DFT results

- L10 FePt [P4/mmm], at 6 GPa: MEAM (force field) lowest optical phonon at the zone centre (negative if imaginary) 184.2 cm⁻¹
- Zr-Ga-Al compound ZrGa2Al3 [P-4m2]: HSE lowest optical phonon at the zone centre (negative if imaginary) 86.64 cm⁻¹
- Ag-Sn compound Ag5Sn [P-62m], (0001)-plane biaxial strain: +2%: r²SCAN lowest optical phonon at the zone centre (negative if imaginary) 65.41 cm⁻¹
- BiSCl [P3m1]: LDA lowest optical phonon at the zone centre (negative if imaginary) 114.0 cm⁻¹
- LuSnSbO6 [P312]: SevenNet-0 (machine-learned potential) lowest optical phonon at the zone centre (negative if imaginary) 105.3 cm⁻¹
- Cd4HgZnSe6 [P3m1]: Stillinger-Weber (force field) lowest optical phonon at the zone centre (negative if imaginary) 28.67 cm⁻¹
- CdSn2O5 (cadmium tin oxide) [Cmcm]: SevenNet-l3i5 (machine-learned potential) lowest optical phonon at the zone centre (negative if imaginary) 64.60 cm⁻¹
- Sr2ScTaO6 (strontium scandium tantalum oxide) [P4/mmm]: MACE-MPA-0 (machine-learned potential) lowest optical phonon at the zone centre (negative if imaginary) -136.9 cm⁻¹
- GeInSbSe [P3m1]: r2SCAN+D3(BJ) lowest optical phonon at the zone centre (negative if imaginary) 41.27 cm⁻¹
- AlB2P2As [Imm2]: r²SCAN lowest optical phonon at the zone centre (negative if imaginary) 127.6 cm⁻¹
- HgZnSeS [Cc], uniaxial strain ε = -1.2% along [010]: Stillinger-Weber (force field) lowest optical phonon at the zone centre (negative if imaginary) 77.81 cm⁻¹
- La2CoRh2Ni [C2/m], +1.6% uniaxial strain along [010]: MACE-MPA-0 (machine-learned potential) lowest optical phonon at the zone centre (negative if imaginary) 71.30 cm⁻¹
- Cd3HgTe4 (cadmium mercury telluride) [P-43m]: Stillinger-Weber (force field) lowest optical phonon at the zone centre (negative if imaginary) 64.75 cm⁻¹
- W3MoSe8 (tungsten molybdenum selenide) [P-6m2], (0001)-plane biaxial strain: -2.4%: GFN1-xTB (tight binding) (remark: doubtful: it relaxed to a cell whose proportions differ from the given one's by over 8%) lowest optical phonon at the zone centre (negative if imaginary) 16.68 cm⁻¹
- SnSe2 [I-42d], -3% uniaxial strain along [110]: r²SCAN lowest optical phonon at the zone centre (negative if imaginary) 42.40 cm⁻¹
- P2Te5 [C2/m]: rVV10 lowest optical phonon at the zone centre (negative if imaginary) 42.77 cm⁻¹
- W4Se5Te3 [P3m1], uniaxial strain ε = +2% along [1-100]: r2SCAN+rVV10 lowest optical phonon at the zone centre (negative if imaginary) 14.06 cm⁻¹
- SnHg4Se2Te3 [Cm]: GGA-PBEsol lowest optical phonon at the zone centre (negative if imaginary) 14.31 cm⁻¹
- Ti-V compound TiV2 [I4/mmm]: GGA-PBEsol lowest optical phonon at the zone centre (negative if imaginary) 187.5 cm⁻¹
- Al5P3As2 [R3m]: HSE lowest optical phonon at the zone centre (negative if imaginary) 63.63 cm⁻¹
- SnCuGe (tin copper germanide) [F-43m]: PET-OMat-S (machine-learned potential) lowest optical phonon at the zone centre (negative if imaginary) 106.4 cm⁻¹
- AgSnF6 (silver tin fluoride) [P-1], +3% (001) biaxial strain, out-of-plane dimension fixed: PET-OMAD-S (machine-learned potential) lowest optical phonon at the zone centre (negative if imaginary) 60.24 cm⁻¹
- RbLaPbF6 [P3]: GGA-PBEsol lowest optical phonon at the zone centre (negative if imaginary) 24.65 cm⁻¹, mean electronic relative permittivity 2.962, long-wavelength refractive index (mean over directions) 1.721, birefringence (extraordinary less ordinary index) 0.031
- Zn-Au-Cu compound Zn5AuCu2 [I4/mmm]: GGA-PBEsol lowest optical phonon at the zone centre (negative if imaginary) 79.49 cm⁻¹, resistivity from phonons at 300 K (along c) 4.876 μΩ cm
- V2GaC [P63/mmc], +2.4% uniaxial strain along [11-20]: GGA-PBEsol lowest optical phonon at the zone centre (negative if imaginary) 99.26 cm⁻¹
- ScBiOS2 [Ima2]: r²SCAN lowest optical phonon at the zone centre (negative if imaginary) -81.43 cm⁻¹, mean electronic relative permittivity 9.575, long-wavelength refractive index (mean over directions) 3.094
- K4SiGeP4 [I222], uniaxial strain ε = +2% along [001]: GGA-PBEsol lowest optical phonon at the zone centre (negative if imaginary) 76.66 cm⁻¹, mean electronic relative permittivity 5.900, long-wavelength refractive index (mean over directions) 2.429
- B2PSb [P-4m2]: MACE-MPA-0 (machine-learned potential) lowest optical phonon at the zone centre (negative if imaginary) 151.9 cm⁻¹
- MgHgZn2Se4 (magnesium mercury zinc selenide) [P-4m2], (001)-plane biaxial strain: -3%: PET-OMat-S (machine-learned potential) lowest optical phonon at the zone centre (negative if imaginary) 27.34 cm⁻¹
- Hf2N (hafnium nitride) [P-3m1]: PET-OMat-S (machine-learned potential) lowest optical phonon at the zone centre (negative if imaginary) 106.9 cm⁻¹
- Cd2Al2O5 (cadmium aluminum oxide) [Ima2]: GGA-PBEsol lowest optical phonon at the zone centre (negative if imaginary) -103.8 cm⁻¹
- NaGeSb [P63mc], -1% biaxial strain in the (0001) plane: PET-OMat-S (machine-learned potential) lowest optical phonon at the zone centre (negative if imaginary) 28.32 cm⁻¹